{"formula": "La2Ga3Ge", "sg": "P-6m2", "xc": "r2SCAN", "ratio of absorption cross-section to particle volume for a small sphere suspended in water at wavelengths of 400 to 700 nm [μm²/μm³]": 15, "ratio of absorption cross-section to particle volume for a small sphere suspended in water at wavelengths of 700 to 1350 nm [μm²/μm³]": 4.3}
{"formula": "TaRhPd2", "sg": "P4/mmm, no. 123", "xc": "r2SCAN", "CIELAB lightness L*": 83, "a* value": -1, "b*": 0.00, "chroma (C*ab)": 1}